the O-site N dopant in amorphous InGaZnO (In/Ga/Zn = 1/1/4) (Fermi level at the conduction band minimum, against ½N2 and ½O2) was studied in HSE06 (relaxed in HSE06) (remark: a learned potential made the glass; not checked against measurements, and a related check on crystals missed), where its σ(E$_{f}$) over sites, q = +1 equals 0.37 eV.
Within HSE06 (relaxed in HSE06), interstitial H in amorphous In2O3 (in cells of 150 atoms) (Fermi level at the conduction band minimum, against ½H2) (remark: a learned potential made the glass; not checked against measurements; some of its traps are shallow in r2SCAN, and may ionise in a larger cell) is found to have a σ(E$_{f}$) over sites, q = -1 of 0.77 eV.
Within HSE06 (relaxed in HSE06), the O-site F dopant in amorphous InGaZnO (In/Ga/Zn = 1/1/2) (Fermi level at the conduction band minimum, against ½F2 and ½O2) (remark: a learned potential made the glass; not checked against measurements) is found to have a σ(E$_{f}$) over sites, q = +1 of 0.29 eV.
Within r2SCAN, O-vacancy defect in a-In-Hf-Zn-O of metal composition In:Hf:Zn = 3:1:2 (atomic) (Fermi level at the conduction band minimum, against ½O2) (remark: a learned potential made the glass; not checked against measurements; some of its traps are shallow in r2SCAN, and may ionise in a larger cell; at some sites another trap is over 1 eV lower) is found to have a σ(E$_{f}$) over sites, q = 0 of 0.72 eV.